First-principles data

[r2SCAN meta-GGA] orthorhombic La2Ir2Cu (space group Immm): resistivity at 300 K = 44 μΩ cm
[PBEsol+DMFT] orthorhombic BiCuO4 (space group Cmmm), ε_biax = +0.5% in the (001) plane: largest lasting moment of a d shell in the paramagnet = 0.334 μB, largest instantaneous moment of a d shell = 0.990 μB, mass enhancement of the quasiparticles = 1.532
[r2SCAN meta-GGA] orthorhombic CdZn2S2Se (space group Imm2): lattice constant a = 3.948 Å, lattice constant b = 12.03 Å, lattice constant c = 5.641 Å, density = 4.789 g/cm³, mean distance to the nearest neighbour = 2.388 Å
[AM05] cubic Hf3SiC (space group Pm-3m): formation energy = -0.4 eV/atom
[MACE-MPA-0 (machine-learned potential)] LaPtZn2 (space group R3m): elastic constant C44 = 22.15 GPa, Poisson's ratio (Hill average) = 0.351, longitudinal speed of sound in a polycrystal = 3.291 km/s, transverse speed of sound in a polycrystal = 1.575 km/s, elastic Debye temperature = 189.6 K
[r²SCAN+SOC] tetragonal Ba3BN3 (space group P4/mmm): calculated band gap = 0.7 eV
[SOGGA] monoclinic Nb3VC2Si2 (space group Pm): density of states within about 0.2 eV of the Fermi level = 0.496 states/eV per atom
[PET-OMat-S (machine-learned potential)] tetragonal TaCuSi2 (space group P4/nmm), keeping the HfCuSi2 lattice (remark: without LO-TO splitting): highest zone-center phonon = 312 cm-1